Computed values

At the DFT-HSE06 level, Zn2SnO4 [I-42d] shows an E_form of -1.5 eV atom⁻¹. According to DFT-r2SCAN, Pt3Cd [P-6m2] has a bulk resistivity × MFP, basal plane of 5.599 10⁻¹⁶ Ω m² and a c-axis resistivity–mean free path product of 11.02 10⁻¹⁶ Ω m². At the PET-MAD-S 1.6 (machine-learned potential) level, L12 Ni₃Sn ((001) biaxial strain, ε = -1.5%) shows a lowest optical phonon frequency at Γ (imaginary shown as negative) of 149.8 1/cm. According to PET-OMat-S (machine-learned potential), Nb₃CN₂ [Amm2] has a bulk elastic modulus of 273 GPa.